crystal & space group & case & method & remark & result & expt. \\
\hline
aragonite CaCO$_3$ & - & - & HSE06 & - & net moment 0.00 μB/atom & - \\
Ti3AuN & Pm-3m & (210) surface & PBEsol & - & work function 3.66 eV & - \\
orthorhombic Ni$_3$(AsO$_4$)$_2$ & - & - & r2SCAN & - & density 5.56 g/cm³; energy above competing phases -26 meV/atom; cohesive energy 4.58 eV/atom & Ni3(AsO4)2 (xanthiosite, P21/c): density 5.37 g/cm³ (measured specific gravity) \\
Y$_2$Hf$_2$N$_3$ & C2/m, No. 12 & (31-1) surface & r2SCAN+rVV10 & - & work function 3.14 eV & - \\
Ca6Sn2O & Fm-3m & interstitial Zn & the study of a defect (r2SCAN, against HSE06's band edges) & - & defect's formation energy in mid-gap, under the growth that favours it 2.41 eV; interstitial's formation energy in mid-gap, from its element 1.90 eV & - \\
KNa$_2$Bi & Fm-3m, No. 225 & - & r2SCAN & - & bulk modulus 19 GPa & - \\
ZnIn$_2$SnO$_6$ & R3, No. 146 & (10-17) surface & r2SCAN & - & surface energy 1.21 J/m2 & - \\
Ba2CuZr3F20 & P1 & - & r2SCAN & - & volume 14.9 Å³/atom & - \\
scheelite SrWO4 & I41/a & - & r2SCAN+rVV10 & - & shear modulus 37 GPa; Young's modulus 96 GPa & - \\
CaZnO$_2$ & Pnma, No. 62 & - & r2SCAN+rVV10 & - & volume 11.7 Å³/atom & - \\
TaGa$_2$ & Cmmm, No. 65 & - & r2SCAN & - & energy of formation -0.17 eV/atom & - \\
wurtzite CdS & P63mc & interstitial N & the study of a defect in DD-RSH-CAM (with r2SCAN+rVV10's lattice and size correction) & - & defect's donor level by DD-RSH-CAM, below the conduction-band bottom 0.91 eV; defect's acceptor level by DD-RSH-CAM, above the valence-band top 2.61 eV; defect's deepest level by DD-RSH-CAM, from the nearer band edge 0.91 eV & - \\
Pb$_{16}$MgZn$_3$Ti$_4$Nb$_8$O$_{48}$ & Cm, No. 8 & (021) surface & r2SCAN & perhaps lowered by a distortion & surface energy 1.02 J/m2 & - \\
Ca$_4$In$_2$N & I4$_1$/amd, No. 141 & - & r2SCAN & - & density 3.86 g/cm³; energy above competing phases -36 meV/atom; cohesive energy 3.36 eV/atom; states at Fermi level 0.28 per eV per atom & Ca4In2N (tetragonal): density 3.82 g/cm³ (X-ray density from lattice parameters) \\
RhTaO4 & I41md & - & r2SCAN+rVV10 & - & volume 11.2 Å³/atom & - \\
Bi$_8$In$_4$Nb$_3$ReO$_{28}$ & P1, No. 1 & - & r2SCAN & - & shear modulus 44 GPa; Young's modulus 113 GPa & - \\